Simulation summary

We ran PBEsol ΔSCF on r2SCAN+rVV10 geometries on a surface Zr atom (bonded to 6 O, and to C of the adsorbate; 1.4 Å below the adsorbate-free surface's top heavy atom) beside intact adsorbed Ru(EtCp)2 on clean (-111)-oriented monoclinic ZrO2 surface (0.75 nm⁻² coverage) (remark: its lab check passed, but had no case like this; its calibration, in a metal, may not carry over; less sure for a transition metal in a compound) and found that its Zr 3d5/2 core-level binding energy (CLBE, from the surface's pre-adsorption vacuum level, aligned to one measured peak) is 186.41 eV.